Q: What does TASK give for O vacancy with added N near the amorphous SiO2/amorphous InGaZnO4 interface (model 2) (distance from interface 1 into the amorphous InGaZnO4: 3.2 Å) (remark: one site in one model; the same calculation in HSE06 missed its lab check)?
A: The (+1/-1) charge transition level above the VBM of amorphous InGaZnO4 is 0.15 eV.

Q: What does r²SCAN give for substitutional N on an O site near the amorphous Al2O3/amorphous InGaZnO4 interface (distance from interface 1 into the amorphous InGaZnO4: 2.5 Å) (remark: one site in one model; a metastable level in HSE06; the glass itself may hold the carrier; the same calculation in HSE06 missed its lab check)?
A: The (0/-1) charge transition level above the VBM of amorphous InGaZnO4 is 0.87 eV.